[PBE+U] hexagonal Sc3SiVO9 (P6_3): ΔE_f = -3.3 eV per atom
[PBEsol] cubic perovskite SrMnO3: Debye temperature (elastic) = 662.0 K
[r²SCAN+D3(BJ)] tetragonal Ga4AlSbAs4 (I-4m2): theoretical lowest direct bandgap = 0.890 eV
[PBE] CoNi2TeO6 (R3): total magnetic moment per atom = 0.3 μB/atom
[r2SCAN] rhombohedral Bi2FeScO6 (R3), same cell size and shape as Bi2FeAlO6: highest spin magnetic moment among all atomic sites = 4.100 Bohr magnetons
[PBE] Fe5B2Si (I4/mcm), -2.4% biaxial strain in the (001) plane: mean atomic volume = 10 Å3/atom
[HSEsol] WMo3S3Te5 (Cm): theoretical E_g = 0.9 eV
[HSE06] monoclinic Sc4O3S3 (P2/m), at a pressure of 4 GPa: theoretical E_g = 0.8 eV
[PBE] trigonal Nb8CN7 (P-3m1), +1.5% shear, axes [1-100] and [0001]: theoretical E_g = 0.0 eV
[PBE] rocksalt CdTe (Fm-3m): average DOS within approximately ±0.2 eV of the Fermi level = 0.440 states/eV per atom, average electron speed at the Fermi level = 5.422 10⁵ m/s, polycrystalline shear modulus in the Voigt-Reuss-Hill approximation = 19.40 GPa, VRH-averaged elastic modulus E = 51.13 GPa, stiffness matrix element C11 = 83.12 GPa, stiffness matrix element C12 = 28.73 GPa [observed: CdTe (F-43m): shear modulus = 14 GPa (polycrystal, 298 K), Young's modulus = 38 GPa (polycrystal, 298 K)]
[PBE] monoclinic SnGe3Si2N8 (Pm), +3.6% biaxial strain parallel to (001): mean atomic volume = 13 Å3/atom
[MACE-MPA-0 (machine-learned potential)] GeWO5 (I4mm): mean atomic volume = 17 Å3/atom
[MACE-MPA-0 (machine-learned potential)] tetragonal InAlO3 (I4/mcm): lowest q = 0 optical phonon frequency ν_opt (minus sign if imaginary) = -274.3 cm^-1
[PBE] hexagonal Zr2VN3 (P-6m2), same cell size and shape as Nb2VN3: average nearest-neighbor distance = 2.151 Å, avg. NN distance at the Zr site (6 neighbors) = 2.240 Å
[PET-OMAD-S+D3(BJ) (machine-learned potential)] monoclinic Sn4S5Se3 (Cm), -3% axial strain in the [010] direction: mean atomic volume = 22 Å3/atom
[HSE06] tetragonal YNbO2Se2 (P-4m2): theoretical E_g = 0.5 eV